First-principles data

rVV10 gives U<sub>4</sub>CoPt<sub>3</sub>Sn<sub>2</sub> (Amm2) (remark: doubtful) a net magnetic moment of 0.77 μB/atom. r²SCAN predicts that a (100) film of BaMnFeP2 (about 8 Å thick, with V for the outermost Mn) has a net magnetic moment of 0.81 μB/atom. HSE12s gives the (11-20) AuCoO<sub>2</sub> surface (R-3m) (slab thickness = 10.0 Å) a net magnetic moment of 0.29 μB/atom. GGA-PBEsol predicts that the (10-10) Fe<sub>3</sub>Co<sub>2</sub>Pt surface (P-3m1) (slab thickness = 7.0 Å) has a net magnetic moment of 2.08 μB/atom. r²SCAN gives MnCoZn2 (I4/mmm) a net magnetic moment of 1.26 μB/atom. r²SCAN gives the (010) V<sub>2</sub>Ti<sub>2</sub>O<sub>7</sub> surface (P-1) (slab thickness = 15.0 Å) a net magnetic moment of 0.36 μB/atom. HSE gives the (001) face of westerveldite (FeAs) (slab thickness = 11.8 Å) (remark: not the ground state) a net magnetic moment of 1.00 μB/atom. r²SCAN gives CsCl-type NpAs (Pm-3m) a net magnetic moment of 1.96 μB/atom. r²SCAN predicts that MgFe4Rh5 (P4/mmm) has a net magnetic moment of 1.81 μB/atom. HSE gives Co3Pd (P-6m2) a net magnetic moment of 1.46 μB/atom. GGA-PBEsol gives a (100) film of CaFeNiAs2 (about 8 Å thick, with Bi for the outermost As) a net magnetic moment of 0.38 μB/atom. r²SCAN+rVV10 gives the (001) Fe<sub>2</sub>CoPt<sub>3</sub> surface (P2/m) (slab thickness = 13.0 Å) a net magnetic moment of 1.64 μB/atom. GGA-PBEsol predicts that Ti<sub>4</sub>CrN<sub>4</sub> (I4/m) has a net magnetic moment of 0.03 μB/atom. GGA-PBEsol gives the (110) UTi<sub>2</sub>O<sub>6</sub> surface (C2/m) (slab thickness = 10.3 Å) a net magnetic moment of 0.22 μB/atom. GGA-PBEsol predicts that the (100) YFePdSi<sub>2</sub> surface (I-4m2) (slab thickness = 9.9 Å) has a net magnetic moment of 0.10 μB/atom. TM gives Fe<sub>12</sub>Ir<sub>2</sub>AlSn (P2/m) a net magnetic moment of 1.98 μB/atom.